DFT results

Crystal, Symmetry, Functional, Remark, ΔH_mix relative to TaMnPt6 (P4/mmm) and TaCuPt6 (P4/mmm) [meV/atom]
Ta2MnCuPt12, I4/mmm, BEEF-vdW, doubtful: it includes the strain energy of another functional's geometry, 1.222